Calculated properties

| crystal | system | method | remark | activation barrier (from the adsorbed state) [eV] | transition-state energy (relative to the separated reactants) [eV] | reverse barrier (from the adsorbed products) [eV] |
|---|---|---|---|---|---|---|
| α-cristobalite SiO<sub>2</sub>(101) with 4.9 single Si-OH groups per nm² | reaction O-H* + Co(EtCp)2 → O-Co(EtCp)* + EtCpH (first ligand exchange), 1.63 nm² cell | HSE06-D3(BJ)//r2SCAN+rVV10 with a ωB97M-V cluster correction | r2SCAN+rVV10 missed its lab check on barriers; a spin crossing wasn't calculated; its electronic state is in doubt | 1.37 | 0.42 | 0.63 |